DFT results

Q: What does DD-PBE0 on HSE06 geometries give for a missing germanium atom in zincblende Si₀.₅Ge₀.₅ (an ordered alloy, charge -2, spin 1, about D2d symmetry, nucleus: Ge with 4 Si at 2.41 to 2.51 Å, 2.51 Å from the atom with the most spin, mean of 4 alike) (remark: a lower, rearranged state exists; the state is in doubt; the isotropic part lacks core polarization)?
A: The isotropic ⁷³Ge hyperfine constant is -15.9 MHz and the b(⁷³Ge) (hyperfine tensor with A∥ = a + 2b) is -1.38 MHz.